PBEsol on r2SCAN+rVV10 geometries predicts that a polar o-phase (Pca21) HfO2 (001) film with 6 layers of metal ions and vacuum on both sides (polar axis c, with 2 × (F⁻ added on the positive face and O replaced by F on the negative face) per 26 Å² cell, faces named by its polarization as cut) (remark: not checked against measurements; the film left that phase as it relaxed, and what it became depends on the search; rough, as the bare film leaves this phase) has an energy change from the bare film (per pair of charges put on the faces, taking up HF and giving off H2O, negative if favorable) of -2.697 eV.
HSE06 on r2SCAN geometries predicts that an O atom (bonded to 1 In, 1 Ga and 1 Zn at 1.84 to 2.09 Å) in low-density amorphous InGaZnO4 (5.24 g/cm³) (defect-free, quenched sample 7) (remark: such values missed their lab check; a learned potential made the glass) has a quadrupole coupling C_Q of ¹⁷O of 5.93 MHz.
RPBE//r2SCAN+rVV10 predicts that the reaction SiH3(g) + H* → SiH4(g) (abstraction by a radical) at a surface Si atom at a step's edge on H-covered 4H-SiC(000-1) surface with steps one bilayer high (2.62 nm² cell) (remark: r2SCAN+rVV10 missed its lab check on barriers; a barrierless path may exist) has an activation barrier (from the adsorbed state) of 0.12 eV, a transition-state energy (relative to the separated reactants) of 0.21 eV, a reverse barrier (from the adsorbed products) of 0.31 eV and an overall barrier (largest rise from any state to a later one, desorption included) of 0.21 eV.
DFT (r2SCAN) predicts that a Cl_N center in aluminium nitride (AlN) (in its lowest form at each charge) (remark: not checked against measurements) has a relaxation volume (charge 0) of 12.9 Å³, a slope of the formation energy with tensile biaxial strain in the (001) plane (charge 0) of -108 meV/% and a slope of the formation energy with tensile strain under uniaxial stress along [100] (charge 0) of -39 meV/%.